Simulation summary

formula; space group; functional; remark; E_mix (ref. FePd3 and FePt3, both Pmmm) [meV atom⁻¹]
FePd2Pt; Fmmm; DFT-r2SCAN; doubtful: it includes the strain energy of another functional's geometry; -34.46